Simulation summary

compound  case  functional  remark  result
dicobalt hexacarbonyl tert-butylacetylene adsorbed on a free monolayer of h-BN  non-dissociative adsorption, θ = 0.74 nm⁻²  r2SCAN+rVV10  not checked against measurements  E_slab+ads − E_slab − E_ads,free -0.72 eV
vacuum-separated ZrO2 (010) slab containing 6 cation planes and constructed from the non-centrosymmetric orthorhombic structure (space group Pca2_1)  P ∥ c, 2 HCl(ads) per face, 27 Å² cell  PBEsol on r2SCAN+rVV10 geometries  not checked against measurements  surface energy per unit area (mean of both faces, relative to the crystal and free HCl at 0 K) -0.31 J/m²; energy with respect to the bulk monoclinic (P21/c) phase and isolated HCl at 0 K -34.6 meV per cation; polymorph energy of the bulk from which the slab was cut, measured from the monoclinic (P21/c) bulk 52.3 meV per cation; total-energy change on adsorption per HCl added to the pristine slab (negative if stabilizing) -1.691 eV
gas-phase reaction AlCl2(NEt2) → AlCl2 + NEt2  -  a collision-limit estimate on r2SCAN-D4//PBE0-D3(BJ)  not checked against measurements  upper limit of log10 k∞ (k∞ in s⁻¹) at 200 °C -19.3; upper limit of log10 k∞ (k∞ in s⁻¹) at 300 °C -12.5; upper limit of log10 k∞ (k∞ in s⁻¹) at 400 °C -7.7
low-density non-crystalline InGaZnO4 (mass density 5.24 g/cm³)  nearest metal to an H on metal at interstitial H (charge -1)  LAK ΔSCF on r2SCAN geometries  not checked against measurements; a learned potential made the glass; without the cell's charged background, about 0.2 eV higher per unit of positive charge; some sites aren't minima in HSE06; some sites include a lasting rearrangement of the glass; most sites probably have a lower form  avg. ΔBE(Zn 2p) (12 Zn sites, vs. mean Zn BE of the defect-free film) -0.13 eV; Zn 2p CLS (min. of 12 Zn sites, site BE minus average Zn BE in the defect-free film) -0.56 eV; XPS binding-energy shift of Zn 2p from the zinc average in the defect-free film (highest value among 12 sites where the probed atom is Zn) 0.40 eV